With r2SCAN, we obtain for Sc8PSe4S3 (R-3m) a shortest Sc–P bond length of 2.55 Å, a shortest Sc–S bond length of 2.58 Å and a shortest Sc–Se bond length of 2.77 Å.
Calculations on Ca4SnS5 (I4) with r2SCAN yield a shortest Sn–S bond length of 2.70 Å and a shortest Ca–S bond length of 2.84 Å.
Calculations on SrSe (P63/mmc) with r²SCAN+rVV10 yield a shortest Sr–Se bond length of 3.14 Å.
With r²SCAN+rVV10, we obtain for C18H16N2O (P-1) a shortest C–H bond length of 1.08 Å, a shortest C–O bond length of 1.23 Å, a shortest C–N bond length of 1.33 Å and a first-neighbor distance r(C–C) of 1.35 Å.
With r2SCAN, we obtain for NiMnVS4 (Imma) a shortest Ni–S bond length of 2.18 Å, a shortest V–S bond length of 2.40 Å and a shortest Mn–S bond length of 2.41 Å.
Calculations on Zr3TiSb2 (Immm) with r2SCAN yield a shortest Zr–Ti bond length of 2.89 Å, a shortest Ti–Sb bond length of 2.90 Å and a shortest Zr–Sb bond length of 2.95 Å.
Calculations on YRh2 (Fd-3m) with r2SCAN yield a first-neighbor distance r(Rh–Rh) of 2.65 Å and a shortest Y–Rh bond length of 3.11 Å.
Calculations on Cs2RbPdO2 (Pnnm) with r²SCAN+rVV10 yield a shortest Pd–O bond length of 1.95 Å, a shortest Cs–O bond length of 2.87 Å and a shortest Rb–O bond length of 2.97 Å.
With r2SCAN, we obtain for ZnMnAlS4 (Imma) a shortest Zn–S bond length of 2.32 Å, a shortest Al–S bond length of 2.39 Å and a shortest Mn–S bond length of 2.42 Å.
With r²SCAN+U, we obtain for GaCrF5 (C2/c) a shortest Ga–F bond length of 1.87 Å and a shortest Cr–F bond length of 1.94 Å.
Calculations on ZnIn2VO6 (P1) with r²SCAN+U yield a shortest V–O bond length of 1.76 Å, a shortest Zn–O bond length of 1.97 Å and a shortest In–O bond length of 2.08 Å.
With r2SCAN, we obtain for Mg3RhAl3Ge2 (P-62m) a shortest Rh–Al bond length of 2.56 Å, a shortest Al–Ge bond length of 2.61 Å and a shortest Mg–Rh bond length of 2.71 Å.
With r²SCAN+rVV10, we obtain for CaZrSe3 (Pnma) a shortest Zr–Se bond length of 2.61 Å and a shortest Ca–Se bond length of 2.95 Å.
Calculations on RbTl3I4 (Cmmm) with r²SCAN+rVV10 yield a shortest Tl–I bond length of 3.47 Å and a shortest Rb–I bond length of 3.57 Å.
With r2SCAN, we obtain for CaMgSe2 (P4/mmm) a shortest Ca–Se bond length of 2.87 Å and a shortest Mg–Se bond length of 2.87 Å.
With r2SCAN, we obtain for Y4NBr2Cl3 (C2/m) a shortest Y–N bond length of 2.33 Å, a shortest Y–Cl bond length of 2.72 Å and a shortest Y–Br bond length of 2.89 Å.
With r2SCAN, we obtain for Mg4PdAg2 (R-3m) a shortest Mg–Ag bond length of 2.74 Å and a shortest Mg–Pd bond length of 2.81 Å.
With r2SCAN, we obtain for TiFe2Pt8 (C2/m) a shortest Fe–Pt bond length of 2.64 Å, a first-neighbor distance r(Pt–Pt) of 2.71 Å and a shortest Ti–Pt bond length of 2.72 Å.
With r²SCAN+rVV10, we obtain for Mg2SBr2 (P-3m1) a shortest Mg–S bond length of 2.63 Å and a shortest Mg–Br bond length of 2.65 Å.
Calculations on Ca3AlBi3 (Cmce) with r²SCAN+rVV10 yield a shortest Al–Bi bond length of 2.73 Å, a shortest Ca–Al bond length of 3.17 Å and a shortest Ca–Bi bond length of 3.20 Å.
With r2SCAN, we obtain for Sc4MgFe (F-43m) a shortest Sc–Fe bond length of 2.60 Å, a first-neighbor distance r(Mg–Mg) of 2.96 Å and a shortest Sc–Mg bond length of 3.07 Å.
With r2SCAN, we obtain for Ba2Mg (Pnma) a shortest Ba–Mg bond length of 3.78 Å.
Calculations on Suzuki-type Li6MgCl8 (Fm-3m) with r2SCAN yield a shortest Mg–Cl bond length of 2.49 Å and a shortest Li–Cl bond length of 2.57 Å.
Calculations on RbNaMnBr4 (P21/m) with r²SCAN+U+rVV10 yield a shortest Mn–Br bond length of 2.47 Å, a shortest Na–Br bond length of 2.91 Å and a shortest Rb–Br bond length of 3.30 Å.
With r2SCAN, we obtain for Mn3Sn2 (R-3m) a first-neighbor distance r(Mn–Mn) of 2.75 Å and a shortest Mn–Sn bond length of 2.79 Å.
With r2SCAN, we obtain for Ni2CuSi (Fm-3m) a shortest Ni–Cu bond length of 2.41 Å and a shortest Ni–Si bond length of 2.41 Å.
With r2SCAN, we obtain for Zr3Co8Ir (R3m) a first-neighbor distance r(Co–Co) of 2.39 Å, a shortest Zr–Co bond length of 2.69 Å and a shortest Co–Ir bond length of 2.76 Å.
Calculations on hexagonal K2CrF6 with r²SCAN+U yield a shortest Cr–F bond length of 1.83 Å and a shortest K–F bond length of 2.79 Å.
Calculations on La2YAs2 (P4/mbm) with r²SCAN+rVV10 yield a shortest Y–As bond length of 3.02 Å and a shortest La–As bond length of 3.03 Å.
With r2SCAN, we obtain for RhCuGe2 (Pmc2_1) a shortest Rh–Ge bond length of 2.42 Å and a shortest Cu–Ge bond length of 2.46 Å.
With r2SCAN, we obtain for MgPd2Cu (I4/mmm) a shortest Mg–Pd bond length of 2.62 Å and a shortest Pd–Cu bond length of 2.63 Å.
With r2SCAN, we obtain for GdGa6 (P4/nbm) a first-neighbor distance r(Ga–Ga) of 2.43 Å and a shortest Gd–Ga bond length of 3.08 Å.